First-principles data

## baddeleyite-type hafnium dioxide, nitrogen–tin defect pair (N_O–Sn_Hf), in its lowest form at each charge
HSE06 results
remark: its two charges lie on unlike sites or axes; not checked against measurements
transition level above the valence band top at a hydrostatic volume change of -1.5% (+1/-1): 1.750 eV
transition level above the valence band top at a hydrostatic volume change of +1.5% (+1/-1): 1.730 eV
transition level above the valence band top at -2% biaxial strain in the (001) plane (+1/-1): 1.820 eV
transition level above the valence band top at -1% strain under uniaxial stress along [100] (+1/-1): 1.770 eV
transition level above the valence band top at +1% strain under uniaxial stress along [100] (+1/-1): 1.700 eV

## HfZrO4 in Pc, Y on Hf's site next to interstitial H, an ordered alloy, in its lowest form at each charge
HSE06 results
remark: not checked against measurements
transition level above the valence band top at a hydrostatic volume change of -1.5% (0/-2): 4.050 eV
transition level above the valence band top at a hydrostatic volume change of +1.5% (0/-2): 4.019 eV
transition level above the valence band top at -2% biaxial strain in the (001) plane (0/-2): 3.969 eV
transition level above the valence band top at +2% biaxial strain in the (001) plane (0/-2): 4.075 eV
transition level above the valence band top at -1% strain under uniaxial stress along [100] (0/-2): 3.997 eV
transition level above the valence band top at +1% strain under uniaxial stress along [100] (0/-2): 4.061 eV